DFT results

- a Σ19(331) grain boundary in Cu with its tight atom taken out, in a 2-fold cell: r²SCAN (CP2K, on a learned potential's structure, mesh ang: 28, transmission mesh ang: 130) specific GB resistivity γ 0.259 fΩ m²
- a (31-40) grain boundary in Ru with O for its tight atom: r²SCAN (CP2K, on a learned potential's structure, f shell: True, mesh ang: 28, transmission mesh ang: 130) specific GB resistivity γ 0.922 fΩ m²
- a (20-21) grain boundary in Ru with C in hole 1 and C in hole 2: LDA (CP2K, on a learned potential's structure) specific GB resistivity γ 0.838 fΩ m²
- a Σ9(221) grain boundary in Mo, second form: r²SCAN (our DFT code, on a learned potential's structure, mesh ang: 28, transmission mesh ang: 130) specific GB resistivity γ 0.944 fΩ m²
- Cu Σ11(113) grain boundary with C at interstitial site 2: r²SCAN (CP2K, on a learned potential's structure, transmission mesh ang: 130) specific GB resistivity γ 0.8 fΩ m²